DFT results

A Hf atom (in Cl2Hf; bonded to 2 Cl, and to 3 Si of the surface) of reacted HfCl4 (split into Cl2Hf (on Si) and 2 × Cl (on Si)) on bare Si(100), with buckled dimers (p(2×2)) (coverage 0.85 per nm²) was studied in r2SCAN ΔSCF on r2SCAN+rVV10 geometries (remark: not checked against measurements; other products may be lower; less sure for a transition metal in a compound), where its Hf 4f7/2 initial-state shift vs. Hf bound to 4 Cl in HfCl4(g) equals -0.70 eV.

Within r2SCAN ΔSCF on r2SCAN+rVV10 geometries, a Hf atom (bonded to 4 Cl, and to N of the surface) of intact adsorbed HfCl4 on β-Si3N4(0001) with 6.0 NH2 and 6.0 NH per nm² (coverage 0.67 per nm²) (remark: not checked against measurements; less sure for a transition metal in a compound) is found to have a Hf 4f7/2 initial-state shift vs. Hf bound to 4 Cl in HfCl4(g) of -1.47 eV.